According to GAM, Nb3VB4 in Pc (remark: doubtful: it includes the strain energy of another functional's geometry) has a formation energy referenced to the I41/amd phases of VB and NbB of 52.03 meV atom⁻¹. At the GAM level, NbV7B8 in C2 (remark: doubtful: it includes the strain energy of another functional's geometry) shows a formation energy referenced to the I41/amd phases of VB and NbB of 35.20 meV atom⁻¹.